Relaxed structures from a DFT study of interstitial H near the interface of orthorhombic Hf0.5Zr0.5O2(100) on amorphous Al2O3

They can include metastable forms and reference structures, such as a clean host or a free molecule. Learned potentials proposed many of the starting structures, and made any amorphous part.

A periodic cell (Al54HHf25O181Zr25, net moment 1 μB), relaxed in HSE06:
286
Lattice="11.3069 0 0 0.0483 11.343 0 0 0 24.4208" pbc="T T T"
O 6.206 1.605 0.104
O 7.111 3.973 0.069
O 3.62 8.182 0.124
O 7.537 8.68 0.112
O 4.483 10.785 0.101
O 1.385 3.403 0.18
O 4.702 4.501 0.24
O 8.63 6.112 0.18
O 10.075 10.082 0.395
O 8.975 2.194 0.496
O 11.136 6.47 0.522
O 1.809 11 0.527
Zr 6.41 11.118 0.957
Zr 1.908 1.648 1.145
Zr 4.145 6.391 1.065
Zr 8.868 4.256 1.159
Zr 11.1 8.326 1.239
Hf 1.073 5.074 1.426
Hf 5.537 3.048 1.473
Hf 7.554 7.219 1.515
Hf 3.245 9.738 1.469
Hf 9.865 0.623 1.56
O 3.776 1.836 1.81
O 8.154 10.964 1.967
O 10.643 4.061 2.092
O 1.537 8.613 2.081
O 5.925 6.196 2.252
O 9.448 7.929 2.424
O 0.411 1.149 2.499
O 2.795 5.649 2.526
O 5.084 10.222 2.468
O 7.304 3.419 2.577
O 6.051 1.225 2.709
O 3.853 8.007 2.745
O 1.619 3.408 2.792
O 8.362 5.676 2.808
O 10.554 10.294 2.876
O 0.379 6.419 3.103
O 7.1 8.557 3.108
O 2.646 10.955 3.12
O 9.392 1.781 3.218
O 4.88 3.961 3.222
Zr 4.347 0.635 3.731
Zr 8.798 9.655 3.72
Zr 11.144 2.894 3.788
Zr 2.111 7.431 3.797
Zr 6.592 5.128 3.873
Hf 7.555 1.845 4.088
Hf 3.069 4.087 4.117
Hf 9.885 6.364 4.087
Hf 5.331 8.643 4.097
Hf 0.802 10.896 4.108
O 3.187 2.026 4.629
O 7.732 11.12 4.634
O 10.012 4.336 4.685
O 5.467 6.613 4.731
O 0.96 8.864 4.66
O 0.149 1.282 5.132
O 2.417 5.827 5.127
O 9.221 8.096 5.091
O 4.697 10.384 5.114
O 6.935 3.537 5.206
O 5.806 1.295 5.371
O 1.314 3.548 5.411
O 8.105 5.821 5.404
O 3.568 8.113 5.394
O 10.383 10.363 5.448
O 8.841 2.032 5.835
O 4.343 4.297 5.842
O 11.138 6.576 5.808
O 6.636 8.854 5.809
O 2.103 11.094 5.829
Zr 1.954 1.784 6.404
Zr 8.746 4.076 6.434
Zr 4.234 6.35 6.425
Zr 11.004 8.624 6.413
Zr 6.508 10.896 6.392
Hf 9.976 0.611 6.734
Hf 0.961 5.145 6.729
Hf 7.755 7.409 6.734
Hf 3.253 9.69 6.741
Hf 5.478 2.867 6.754
O 3.778 1.706 7.299
O 10.577 3.995 7.321
O 6.08 6.25 7.297
O 1.532 8.595 7.303
O 8.314 10.82 7.31
O 0.466 1.101 7.736
O 2.721 5.67 7.71
O 7.248 3.404 7.799
O 9.518 7.947 7.764
O 5.045 10.192 7.786
O 6.132 1.142 8.022
O 8.453 5.655 8.028
O 3.896 7.945 8.013
O 10.643 10.2 8.045
O 1.61 3.385 8.05
O 0.375 6.327 8.44
O 9.414 1.764 8.476
O 4.882 3.988 8.477
O 7.168 8.515 8.464
O 2.69 10.794 8.502
Zr 4.39 0.549 9.047
Zr 11.129 2.841 9.038
Zr 2.115 7.383 9.012
Zr 6.632 5.112 9.054
Zr 8.844 9.707 9.079
Hf 0.829 10.81 9.307
Hf 7.581 1.855 9.408
Hf 3.095 3.998 9.381
Hf 9.898 6.378 9.376
Hf 5.38 8.544 9.402
O 3.21 1.948 9.929
O 5.39 6.517 9.863
O 0.946 8.813 9.934
O 7.715 11.147 9.959
O 10.281 4.409 10.058
O 2.419 5.733 10.235
O 0.195 1.181 10.318
O 9.285 8.104 10.425
O 6.725 3.498 10.474
O 4.748 10.283 10.502
O 8.078 5.822 10.605
O 10.317 10.417 10.648
O 5.716 1.256 10.701
O 1.352 3.448 10.73
O 3.527 8.038 10.677
O 6.79 8.874 11.023
O 8.854 1.937 11.137
O 4.271 4.247 11.239
O 11.129 6.658 11.197
O 2.129 10.92 11.196
Zr 1.906 1.558 11.537
Zr 8.603 3.949 11.486
Zr 4.085 6.263 11.655
Zr 11.069 8.751 11.663
Zr 6.519 10.854 11.697
Hf 0.777 5.047 11.838
Hf 7.858 7.431 11.944
Hf 5.385 2.76 12.135
Hf 3.395 9.533 12.112
Hf 10.044 0.585 12.187
O 5.934 6.786 12.373
O 10.393 4.248 12.725
O 2.294 5.968 12.71
O 8.451 10.678 12.71
O 3.429 2.003 12.751
O 1.511 8.561 12.805
O 0.377 1.693 12.911
O 7.087 3.44 12.986
O 11.139 10.381 13.127
O 6.134 0.926 13.188
O 9.688 8.106 13.16
O 5.212 9.783 13.179
H 9.345 5.379 13.299
O 8.43 5.76 13.282
O 3.824 7.685 13.435
O 7.394 8.248 13.832
O 9.422 2.023 13.882
Al 10.959 3.024 13.941
O 1.349 3.908 13.897
Al 5.628 7.809 13.893
O 2.892 10.453 13.901
O 4.392 3.865 14.119
Al 2.094 7.176 14.052
Al 8.665 9.52 14.083
Al 2.893 2.944 14.162
Al 1.224 9.94 14.208
Al 7.925 2.796 14.362
O 0.292 6.41 14.526
Al 6.417 0.368 14.828
O 5.925 6.11 14.829
Al 10.198 7.429 14.806
Al 7.659 5.811 14.922
Al 4.236 9.97 15.01
Al 4.456 5.203 15.21
O 1.588 8.454 15.298
O 7.776 10.564 15.267
Al 0.966 4.985 15.415
O 2.741 5.841 15.359
O 10.036 9.117 15.426
O 7.029 1.841 15.489
O 2.34 2.153 15.538
O 8.106 4.181 15.468
O 5.289 8.546 15.494
O 10.807 3.888 15.604
O 0.799 11.011 15.644
O 5.034 0.005 15.799
O 8.945 6.669 15.812
Al 1.668 0.954 16.507
O 3.259 9.953 16.53
Al 11.038 10.014 16.606
Al 9.392 4 16.698
O 4.44 4.926 16.964
Al 6.13 8.175 17.008
Al 2.222 8.664 16.957
Al 8.224 10.327 16.962
Al 7.338 2.011 17.189
O 1.165 5.247 17.244
O 9.089 2.345 17.303
O 6.672 6.471 17.413
O 7.859 8.66 17.361
Al 2.915 5.682 17.5
O 9.823 10.932 17.457
Al 4.353 11.028 17.49
Al 8.573 6.916 17.732
O 7.31 0.319 17.757
O 2.8 0.668 17.846
O 0.477 1.405 17.762
O 3.091 7.402 17.783
O 0.728 9.194 17.821
O 6.451 3.248 17.885
Al 5.937 4.878 17.917
O 5.349 9.441 17.934
O 9.015 5.101 18.021
Al 10.12 1.218 18.229
O 10.342 7.177 18.296
Al 0.22 5.871 18.621
O 5.065 0.323 19.005
Al 1.652 1.097 19.177
O 3.109 5.361 19.318
Al 0.056 8.362 19.324
Al 6.893 0.126 19.47
O 1.224 7.02 19.504
Al 5 9.239 19.619
O 5.867 4.96 19.683
O 7.986 6.829 19.729
O 10.19 2.123 19.791
O 1.676 2.851 19.762
O 10.863 4.745 19.802
Al 3.061 7.261 19.776
O 5 7.497 19.871
O 3.226 9.214 19.854
O 8.764 0.187 20.042
Al 9.051 5.146 19.978
O 0.53 11.201 19.989
O 9.839 8.922 20.157
O 4.447 2.853 20.347
O 8.12 3.714 20.33
Al 3.047 3.896 20.261
O 6.8 1.65 20.369
Al 0.084 3.205 20.429
Al 6.312 6.478 20.36
O 6.408 10.041 20.367
O 2.768 0.553 20.507
Al 4.447 1.096 20.452
Al 6.273 3.399 20.492
Al 8.59 1.986 20.651
Al 10.246 10.613 20.677
Al 2.061 10.255 20.759
O 0.83 8.958 20.989
Al 8.914 7.717 21.162
O 9.318 6.009 21.58
O 3.041 7.184 21.82
O 4.997 0.313 21.976
O 2.501 4.308 21.95
O 7.741 8.725 22.045
O 0.208 2.765 22.137
O 6.42 6.271 22.095
Al 6.317 10.311 22.12
O 6.233 3.54 22.302
O 8.731 2.076 22.419
Al 0.27 8.13 22.424
O 2.787 10.109 22.429
O 10.292 10.579 22.428
O 0.467 6.373 22.456
O 5.298 8.904 22.57
Al 2.126 5.918 22.659
Al 3.596 8.566 22.817
Al 1.783 2.991 22.931
O 9.865 8 22.908
Al 3.639 0.153 23.12
Al 6.595 7.794 23.128
Al 10.061 6.013 23.31
O 2.724 1.611 23.4
Al 7.291 2.51 23.411
Al 10.179 2.479 23.436
Al 6.057 4.997 23.426
Al 8.841 9.591 23.422
O 7.42 10.874 23.409
O 10.038 4.235 23.793
O 0.809 8.95 23.849
Al 0.238 10.688 23.837
O 11.133 1.104 24.249
O 2.424 5.838 24.386
O 5.925 6.694 24.351

A periodic cell (Al54HHf25O181Zr25, charge -1), relaxed in HSE06:
286
Lattice="11.3069 0 0 0.0483 11.343 0 0 0 24.4208" pbc="T T T"
O 7.099 3.941 0.001
O 6.182 1.598 0.069
O 3.592 8.169 0.114
O 7.519 8.679 0.118
O 4.455 10.786 0.093
O 1.347 3.385 0.155
O 4.692 4.495 0.224
O 8.602 6.1 0.159
O 10.065 10.062 0.384
O 11.117 6.448 0.516
O 1.793 10.974 0.512
O 9.041 2.195 0.555
Zr 6.405 11.108 0.921
Zr 4.129 6.38 1.049
Zr 1.898 1.633 1.11
Zr 8.852 4.235 1.131
Zr 11.094 8.299 1.217
Hf 5.531 3.039 1.449
Hf 1.059 5.059 1.413
Hf 9.872 0.604 1.545
Hf 7.538 7.2 1.499
Hf 3.238 9.727 1.455
O 3.764 1.831 1.786
O 8.144 10.96 1.954
O 10.628 4.07 2.087
O 1.528 8.602 2.067
O 5.912 6.173 2.238
O 9.441 7.917 2.413
O 0.414 1.139 2.479
O 7.297 3.411 2.543
O 2.787 5.641 2.518
O 5.082 10.212 2.454
O 6.044 1.222 2.693
O 3.849 8.001 2.731
O 1.614 3.403 2.779
O 8.353 5.666 2.794
O 10.551 10.282 2.875
O 0.377 6.417 3.094
O 7.094 8.543 3.096
O 2.645 10.946 3.11
O 9.4 1.761 3.224
O 4.875 3.945 3.206
Zr 4.343 0.632 3.712
Zr 8.787 9.647 3.695
Zr 11.139 2.889 3.769
Zr 2.107 7.427 3.781
Zr 6.583 5.124 3.857
Hf 7.559 1.836 4.065
Hf 3.069 4.082 4.104
Hf 9.879 6.362 4.066
Hf 5.325 8.649 4.08
Hf 0.801 10.894 4.097
O 3.191 2.022 4.618
O 7.734 11.114 4.623
O 10.019 4.337 4.668
O 5.459 6.618 4.703
O 0.963 8.863 4.652
O 0.159 1.283 5.117
O 2.422 5.826 5.117
O 9.224 8.1 5.08
O 4.698 10.392 5.106
O 6.947 3.53 5.175
O 5.818 1.294 5.369
O 1.326 3.546 5.404
O 8.104 5.826 5.377
O 3.566 8.122 5.378
O 10.394 10.367 5.447
O 8.848 2.029 5.824
O 4.361 4.3 5.828
O 11.139 6.575 5.801
O 6.637 8.861 5.79
O 2.105 11.094 5.822
Zr 1.96 1.784 6.399
Zr 8.755 4.08 6.41
Zr 4.237 6.363 6.403
Zr 11.015 8.628 6.403
Zr 6.52 10.898 6.384
Hf 9.984 0.615 6.723
Hf 5.502 2.873 6.741
Hf 0.97 5.144 6.719
Hf 7.773 7.42 6.708
Hf 3.265 9.698 6.736
O 3.791 1.724 7.292
O 10.589 3.991 7.297
O 6.088 6.267 7.252
O 1.539 8.599 7.301
O 8.319 10.828 7.311
O 0.464 1.114 7.718
O 2.741 5.67 7.698
O 7.271 3.416 7.759
O 9.535 7.952 7.757
O 5.059 10.208 7.78
O 6.15 1.157 8.039
O 8.459 5.675 7.984
O 3.907 7.959 7.995
O 10.648 10.205 8.04
O 1.621 3.394 8.05
O 0.396 6.3 8.444
O 7.184 8.524 8.438
O 9.417 1.774 8.473
O 4.916 3.988 8.48
O 2.703 10.817 8.487
Zr 4.405 0.577 9.046
Zr 11.123 2.859 9.045
Zr 6.643 5.159 9.013
Zr 2.138 7.383 9.006
Zr 8.855 9.711 9.089
Hf 0.84 10.808 9.299
Hf 7.623 1.849 9.425
Hf 3.118 4 9.365
Hf 9.902 6.388 9.354
Hf 5.404 8.579 9.399
O 5.398 6.539 9.819
O 3.223 1.968 9.928
O 0.961 8.805 9.927
O 10.087 4.364 9.98
O 7.743 11.177 9.975
O 2.474 5.732 10.23
O 0.232 1.194 10.281
O 7.037 3.591 10.357
O 9.326 8.116 10.417
O 8.086 5.888 10.54
O 4.766 10.334 10.486
O 3.549 8.064 10.649
O 10.338 10.427 10.636
O 5.764 1.344 10.728
O 1.335 3.478 10.712
O 6.814 8.908 10.983
O 8.918 2.026 11.145
O 4.389 4.244 11.227
O 11.138 6.603 11.18
O 2.133 10.929 11.18
Zr 1.902 1.558 11.527
Zr 4.123 6.286 11.631
Zr 8.649 4.164 11.654
Zr 11.085 8.749 11.666
Zr 6.523 10.864 11.714
Hf 0.832 5.048 11.893
Hf 7.902 7.43 11.96
Hf 3.399 9.536 12.112
Hf 10.012 0.606 12.176
Hf 5.375 2.752 12.236
O 5.928 6.859 12.32
O 10.476 4.107 12.632
O 3.452 1.988 12.74
O 2.368 5.962 12.708
O 8.457 10.674 12.7
O 1.52 8.541 12.795
O 0.408 1.618 12.909
O 7.153 3.391 12.983
O 8.347 5.724 13.085
O 5.205 9.831 13.134
O 11.129 10.353 13.121
O 6.143 0.932 13.23
O 9.709 8.081 13.152
O 3.843 7.727 13.403
O 7.398 8.295 13.807
O 9.434 1.946 13.87
Al 10.996 2.95 13.912
O 1.423 3.876 13.851
Al 5.645 7.811 13.88
O 2.875 10.456 13.894
O 4.485 3.787 14.131
Al 2.162 7.134 14.083
Al 8.698 9.521 14.091
Al 2.939 2.921 14.169
Al 1.213 9.909 14.206
Al 7.979 2.759 14.4
O 0.344 6.348 14.539
Al 7.72 5.775 14.735
O 5.973 6.113 14.759
Al 10.217 7.36 14.783
Al 6.423 0.386 14.872
Al 4.207 9.988 15.011
Al 4.559 5.164 15.218
O 2.871 5.822 15.3
O 1.619 8.425 15.289
O 7.809 10.602 15.265
O 8.145 4.19 15.426
Al 0.993 4.888 15.434
O 10.059 9.078 15.411
O 7.022 1.868 15.539
O 2.386 2.098 15.518
O 10.857 3.742 15.507
O 5.281 8.587 15.451
O 8.902 6.659 15.741
O 0.796 10.983 15.653
O 5.022 0.008 15.809
Al 1.674 0.934 16.501
O 3.233 9.948 16.532
Al 11.032 9.98 16.608
Al 9.441 4.142 16.708
O 4.629 4.9 16.965
Al 6.109 8.252 16.971
Al 2.223 8.624 16.964
Al 8.24 10.374 16.965
H 10.539 5.194 17.141
Al 7.354 2.046 17.244
O 1.399 5.115 17.211
O 9.095 2.437 17.289
O 7.849 8.724 17.334
O 6.581 6.619 17.412
O 9.846 10.968 17.441
Al 3.085 5.623 17.52
Al 4.327 11.031 17.498
O 0.498 1.436 17.745
Al 8.444 6.945 17.722
O 7.344 0.345 17.792
O 3.115 7.368 17.775
O 0.686 9.104 17.803
O 2.781 0.656 17.858
Al 6.244 4.895 17.912
O 5.311 9.463 17.929
O 8.406 5.075 18.041
Al 10.137 1.289 18.134
O 6.394 3.142 18.081
O 10.205 7.098 18.314
Al 0.153 5.74 18.415
O 5.051 0.326 18.996
Al 1.634 1.092 19.189
O 3.163 5.348 19.346
Al 11.299 8.237 19.298
O 1.154 6.893 19.402
Al 6.859 0.09 19.488
Al 4.931 9.216 19.601
O 10.706 4.668 19.651
O 5.919 4.987 19.661
Al 2.995 7.217 19.743
O 10.145 2.009 19.781
O 1.615 2.846 19.779
O 7.887 6.918 19.759
O 3.155 9.2 19.795
Al 8.921 5.131 19.926
O 4.911 7.499 19.913
O 0.52 11.165 19.984
O 9.819 8.894 20.147
O 8.665 0.101 20.156
O 4.404 2.836 20.309
Al 3.011 3.879 20.256
O 6.74 1.595 20.43
Al 11.292 3.189 20.381
Al 6.243 3.365 20.351
O 8.109 3.636 20.352
Al 6.241 6.506 20.368
O 6.332 10.003 20.362
O 2.751 0.533 20.51
Al 4.435 1.086 20.45
Al 8.543 1.908 20.677
Al 2.011 10.22 20.726
Al 10.216 10.583 20.653
O 0.819 8.868 20.942
Al 8.857 7.709 21.133
O 9.267 5.99 21.534
O 2.983 7.165 21.817
O 2.46 4.282 21.948
O 4.966 0.296 21.983
O 0.132 2.76 22.104
O 6.378 6.288 22.102
O 7.715 8.739 22.055
Al 6.291 10.29 22.109
O 6.146 3.563 22.222
O 0.423 6.333 22.443
Al 0.235 8.097 22.394
O 2.744 10.08 22.405
O 10.295 10.532 22.41
O 8.667 2.039 22.453
O 5.263 8.897 22.588
Al 2.085 5.889 22.651
Al 3.557 8.539 22.801
Al 1.714 2.961 22.895
O 9.831 7.966 22.898
Al 3.594 0.126 23.096
Al 6.567 7.798 23.133
Al 7.153 2.516 23.286
Al 10.014 5.99 23.264
O 2.672 1.587 23.376
Al 10.132 2.459 23.437
Al 6.028 4.993 23.386
Al 8.826 9.572 23.407
O 7.391 10.86 23.409
O 10.003 4.223 23.768
O 0.787 8.913 23.824
Al 0.228 10.657 23.811
O 11.124 1.073 24.212
O 2.404 5.821 24.377
O 5.909 6.694 24.357

A periodic cell (Al54HHf25O181Zr25, charge -1), relaxed in HSE06:
286
Lattice="11.3069 0 0 0.0483 11.343 0 0 0 24.4208" pbc="T T T"
O 7.11 3.963 0.029
O 6.198 1.603 0.08
O 3.615 8.177 0.113
O 7.539 8.667 0.094
O 4.475 10.786 0.083
O 1.372 3.388 0.155
O 4.699 4.497 0.219
O 8.626 6.101 0.159
O 10.077 10.065 0.39
O 8.987 2.187 0.493
O 11.133 6.449 0.503
O 1.802 10.988 0.512
Zr 6.409 11.12 0.931
Zr 4.145 6.388 1.048
Zr 1.912 1.638 1.121
Zr 8.867 4.246 1.137
Zr 11.106 8.298 1.22
Hf 1.078 5.065 1.409
Hf 9.872 0.618 1.544
Hf 5.54 3.051 1.456
Hf 7.556 7.212 1.494
Hf 3.247 9.74 1.453
O 3.777 1.839 1.788
O 8.15 10.969 1.947
O 10.648 4.059 2.066
O 1.538 8.621 2.062
O 5.928 6.188 2.223
O 9.45 7.932 2.41
O 0.419 1.154 2.479
O 7.308 3.425 2.544
O 2.798 5.656 2.509
O 5.088 10.23 2.451
O 6.052 1.235 2.699
O 3.857 8.018 2.726
O 1.625 3.417 2.781
O 8.368 5.678 2.786
O 10.545 10.313 2.88
O 0.382 6.439 3.071
O 7.101 8.559 3.082
O 2.652 10.966 3.103
O 9.402 1.791 3.199
O 4.883 3.967 3.198
Zr 4.349 0.65 3.72
Zr 8.788 9.667 3.699
Zr 11.15 2.905 3.771
Zr 2.115 7.448 3.779
Zr 6.593 5.145 3.856
Hf 7.567 1.858 4.069
Hf 3.079 4.102 4.106
Hf 9.889 6.388 4.064
Hf 5.333 8.669 4.079
Hf 0.806 10.914 4.098
O 3.206 2.043 4.62
O 0.966 8.883 4.639
O 7.744 11.136 4.62
O 10.035 4.362 4.653
O 5.464 6.64 4.686
O 0.165 1.305 5.116
O 2.426 5.847 5.1
O 9.23 8.125 5.076
O 4.705 10.412 5.105
O 6.953 3.551 5.162
O 5.828 1.313 5.374
O 1.338 3.564 5.407
O 8.115 5.849 5.363
O 3.573 8.146 5.371
O 10.407 10.391 5.454
O 8.866 2.053 5.81
O 4.371 4.327 5.816
O 11.149 6.602 5.787
O 6.648 8.887 5.779
O 2.114 11.12 5.817
Zr 1.963 1.806 6.407
Zr 8.764 4.104 6.402
Zr 4.243 6.389 6.4
Zr 11.026 8.653 6.405
Zr 6.526 10.92 6.391
Hf 9.997 0.642 6.73
Hf 5.502 2.899 6.739
Hf 0.975 5.17 6.715
Hf 7.782 7.445 6.702
Hf 3.274 9.723 6.739
O 6.098 6.294 7.23
O 3.789 1.754 7.301
O 10.594 4.017 7.291
O 1.549 8.628 7.285
O 8.327 10.866 7.312
O 0.475 1.143 7.723
O 7.272 3.439 7.726
O 2.74 5.705 7.67
O 9.544 7.979 7.75
O 5.064 10.239 7.785
O 6.147 1.184 8.044
O 8.467 5.7 7.964
O 3.918 7.987 7.987
O 10.657 10.236 8.046
O 1.621 3.43 8.067
O 0.401 6.327 8.428
O 7.194 8.558 8.425
O 9.425 1.806 8.474
O 4.912 4.022 8.466
O 2.708 10.843 8.49
Zr 6.658 5.179 8.992
Zr 2.143 7.414 9.002
Zr 4.398 0.614 9.06
Zr 11.128 2.906 9.059
Zr 8.868 9.732 9.085
Hf 9.91 6.402 9.348
Hf 0.848 10.842 9.316
Hf 7.632 1.86 9.414
Hf 3.12 4.03 9.379
Hf 5.415 8.609 9.395
O 5.431 6.572 9.793
O 0.964 8.84 9.916
O 3.212 2.001 9.951
O 10.054 4.375 9.97
O 7.74 11.187 9.974
O 2.54 5.788 10.193
O 0.217 1.239 10.285
O 7.084 3.614 10.294
O 9.331 8.136 10.404
O 8.09 5.915 10.526
O 4.778 10.368 10.495
O 3.579 8.103 10.637
O 10.335 10.457 10.647
O 5.76 1.376 10.729
O 1.323 3.556 10.776
O 6.819 8.921 10.988
O 11.156 6.624 11.132
O 8.892 2.012 11.174
O 4.431 4.247 11.197
O 2.135 10.983 11.181
Zr 1.852 1.625 11.541
Zr 8.62 4.17 11.64
Zr 4.162 6.298 11.589
Zr 11.065 8.76 11.663
Zr 6.542 10.876 11.707
Hf 0.781 5.133 12.036
Hf 7.916 7.436 11.963
Hf 3.402 9.576 12.089
Hf 9.997 0.618 12.21
Hf 5.292 2.733 12.252
O 5.936 6.872 12.313
O 10.431 4.099 12.642
O 2.512 5.854 12.706
O 1.556 8.555 12.709
O 8.456 10.671 12.733
O 3.391 2.009 12.777
O 0.37 1.652 12.947
O 7.087 3.375 12.939
O 8.291 5.7 13.065
O 9.705 8.081 13.148
O 11.137 10.352 13.116
O 6.109 0.911 13.223
O 5.221 9.817 13.167
O 3.834 7.753 13.399
O 7.392 8.252 13.819
O 9.417 1.985 13.935
Al 2.143 7.156 13.945
Al 5.635 7.818 13.865
O 2.875 10.444 13.891
Al 10.955 3.011 13.969
O 1.342 3.873 13.988
O 0.376 6.31 13.971
Al 8.712 9.452 14.102
Al 2.862 2.922 14.225
O 4.388 3.815 14.154
Al 1.211 9.914 14.184
Al 7.888 2.731 14.353
Al 7.65 5.777 14.709
Al 6.403 0.301 14.844
O 5.89 6.103 14.757
Al 10.35 7.277 14.87
Al 4.213 9.932 14.989
Al 4.421 5.22 15.18
O 1.537 8.389 15.211
O 2.708 5.891 15.345
O 7.79 10.531 15.268
O 8.017 4.16 15.392
Al 0.855 5.161 15.437
O 10.034 9.044 15.421
O 6.99 1.793 15.493
O 2.42 1.998 15.54
O 5.29 8.533 15.472
O 10.736 3.979 15.56
O 0.78 10.946 15.645
O 8.856 6.626 15.706
O 5.066 11.287 15.813
H 11.239 6.609 16.153
Al 1.679 0.856 16.505
O 3.222 9.872 16.498
Al 9.307 4.045 16.616
Al 11.012 9.946 16.592
O 4.436 4.903 16.931
Al 2.174 8.571 16.892
Al 6.125 8.151 16.979
Al 8.228 10.304 16.958
Al 7.321 1.988 17.182
O 9.072 2.361 17.225
O 1.234 5.068 17.301
O 7.855 8.638 17.346
O 6.628 6.47 17.415
O 9.829 10.923 17.445
Al 2.921 5.617 17.522
Al 4.325 10.945 17.484
Al 8.544 6.878 17.641
O 0.496 1.397 17.732
O 7.331 0.3 17.77
O 3.054 7.35 17.774
O 0.695 9.106 17.793
O 2.77 0.553 17.869
O 6.431 3.217 17.891
Al 5.939 4.861 17.883
O 5.324 9.391 17.924
O 8.912 5.078 17.979
Al 10.13 1.25 18.116
O 10.28 7.092 18.367
Al 0.22 5.809 18.579
O 5.055 0.28 18.983
Al 1.638 1.056 19.176
O 3.128 5.332 19.338
Al 11.336 8.295 19.317
Al 6.88 0.086 19.472
O 1.204 6.958 19.494
Al 4.977 9.198 19.609
O 10.151 2.048 19.734
O 10.816 4.682 19.743
O 5.857 4.937 19.652
O 7.943 6.812 19.733
O 1.651 2.809 19.764
Al 3.038 7.228 19.761
O 3.206 9.183 19.843
Al 9.02 5.139 19.931
O 4.964 7.465 19.875
O 0.524 11.169 19.988
O 8.693 0.126 20.13
O 9.827 8.905 20.146
O 6.766 1.629 20.348
O 4.426 2.822 20.321
O 8.113 3.683 20.308
Al 3.024 3.859 20.256
Al 6.285 6.452 20.34
Al 4.443 1.065 20.427
Al 0.036 3.152 20.384
Al 6.256 3.378 20.445
O 6.378 9.999 20.355
O 2.762 0.523 20.511
Al 8.56 1.943 20.634
Al 2.043 10.221 20.745
Al 10.224 10.592 20.664
O 0.824 8.911 20.97
Al 8.888 7.693 21.122
O 9.316 5.991 21.547
O 3.029 7.159 21.817
O 2.478 4.277 21.942
O 4.995 0.293 21.96
O 7.738 8.713 22.033
O 0.169 2.731 22.102
O 6.404 6.258 22.078
Al 6.315 10.287 22.105
O 6.201 3.534 22.265
O 8.702 2.061 22.405
O 0.457 6.347 22.444
Al 0.257 8.105 22.409
O 2.775 10.084 22.417
O 10.296 10.548 22.419
Al 2.114 5.891 22.646
O 5.29 8.888 22.566
Al 3.587 8.543 22.803
Al 1.744 2.959 22.902
O 9.855 7.974 22.902
Al 3.627 0.135 23.089
Al 6.591 7.779 23.109
Al 10.047 5.994 23.276
O 2.703 1.59 23.376
Al 7.25 2.511 23.362
Al 10.154 2.46 23.419
Al 6.044 4.989 23.399
Al 8.843 9.569 23.406
O 7.412 10.857 23.399
O 10.025 4.219 23.765
O 0.805 8.927 23.833
Al 0.235 10.666 23.824
O 11.125 1.086 24.225
O 5.921 6.687 24.333
O 2.422 5.826 24.371
